With r²SCAN, we obtain for monoclinic Ba2AgAuSb2 (Pc) a ΔEf of -0.96 eV/atom.

Calculations on cubic ordered Hf0.5Zr0.5Mo2 (F-43m) (on the lattice of HfZrCo4) with WC yield a density of states within about 0.2 eV of the Fermi energy of 0.588 states/eV per atom.